With PBEsol, we obtain for rutile TiO2 with 2 Sc for Ti and 1 O vacancy in 8 formula units (lowest arrangement found, (001) film at 0% biaxial strain, space group Imm2) (remark: not checked against measurements) a strain energy relative to the unstrained cell of 0.0 meV per formula unit and a mean in-plane stress σ$_∥$ (tension positive) of 0.0 GPa. Calculations on the reaction [C2H3O2]* + Mo(CO)6 → [C2H3O2]Mo(CO)5* + CO at a full inhibitor layer of acetic acid (bound by AcOH + OH* → C2H3O2* + H2O; 3.4 per nm²) on OH-terminated amorphous SiO$_2$ (4.1 OH nm⁻²) (lateral cell area 1.45 nm², under 10 Pa of gas) with transition-state theory on r2SCAN+rVV10 (remark: not checked against measurements; from a constrained structure, not a true saddle; one patch of a glass that a learned potential made; the slab has a lower form; with estimated vibrations) yield an Arrhenius activation energy for reaction from the adsorbed state (250 °C) of 1.38 eV, a log10 of the attempt frequency for reaction from the adsorbed state in s⁻¹ at 250 °C of 12.5, a common logarithm of the forward reaction rate coefficient (per second, from the adsorbed state) at 250 °C of -0.8, a log10 k$_r$ (reverse reaction, k$_r$ in s⁻¹) at 250 °C of 7.3 and a log10 of the fraction of impinging molecules that react at 250 °C of -11.5. Calculations on randomly located nitrogen interstitial defects (N_i) in cubic AlRh (Pm-3m) (mean over directions with stationary atoms, 2.8 defects for every 100 sites of the host lattice) with r2SCAN + Kubo-Greenwood on PBEsol geometries (remark: not checked against measurements) yield a residual electrical resistivity of 83.6 μΩ cm and a specific residual resistivity of the defects ρ$_0$/c of 30 μΩ cm per % of sites. Calculations on one H2 molecule in amorphous phase of Ta$_2$O$_5$ (single-cell bottleneck in a ring containing 6 tantalum and 6 oxygen atoms, center-to-nearest-atom distance 1.74 Å in the pristine glass, closest approach 2.11 Å between H and O) with PBE0-D3(BJ) on r2SCAN+rVV10 geometries (remark: not checked against measurements; a learned potential made the glass; bonds of the glass change) yield an E$_a$ for permeation (highest transition state on the easiest route through the glass vs. the free gas) of 1.37 eV and a diffusion activation energy E$_D$ (maximum along the most favourable pathway through the glass, measured from the most stable site) of 1.58 eV. With r2SCAN + T-matrix and Boltzmann transport, we obtain for a substitutional Te atom in diamond (C) (q = -1, S = 1/2, Te relaxed off-site, no electron-phonon scattering, defect density 1e20 cm⁻³, RTA at 300 K) (remark: this method missed its lab check on dopants that give free carriers; leaves out scattering by the defect's spin or reorientation) a phonon frequency at 50% thermal conductivity accumulation of 8.9 THz and a phonon mean free path (MFP) at which cumulative κ reaches 50% of the total of 130 nm. With r2SCAN+rVV10, we obtain for the 5-cation-layer free-standing (111) slab of cubic P-43m ZrO$_2$ (H$_2$O coverage of 2 per 45 Å² on each side) (remark: this method missed its lab check; the film left that phase as it relaxed, and what it became depends on the search; the bare film was held to its symmetry) an energy of adsorption on the initially bare film, per H$_2$O (negative when energetically favoured) of -1.478 eV. Calculations on the decomposition of adsorbed SiH$_4$ to adsorbed SiH$_3$ and adsorbed H on silicon-terminated tetragonal MoSi$_2$(112) with 16.9 extra silicon atoms preadsorbed per square nanometer (simulation cell of 1.24 nm² in the surface plane) with r2SCAN+rVV10//rev-vdW-DF2 (remark: the same calculation in rev-vdW-DF2 missed its lab check on clean surfaces' barriers; the layer has a lower arrangement that the search missed; the surface itself rearranges; counts from the reactant's rearranged layer; it binds differently on the clean surface) yield a ΔΔE_TS (covered − clean, each vs. gas phase) of 0.00 eV. Calculations on IrSi deposition on the Si-terminated (011) face of IrSi (indexed with b < a < c) by thermal ALD with successive exposures to IrCl(CO)$_3$ and SiH$_3$Cl (doses: 10 Pa for 2 s then 100 Pa for 10 s, with 5 s purges) with a mean-field microkinetic model on r2SCAN+rVV10//rev-vdW-DF2 (worse than guessing on published processes) (remark: this model missed its lab check; growth from the precursor alone may be false; the model has no sink for the precursor's carbon, so any that stays limits growth; no sign that the precursor is stable; some by-products' volatility is assumed; a dose's limit may be the assumed depth at some temperatures) yield a high-temperature end of the ALD window for a scan from 50 to 400 °C of 250 °C.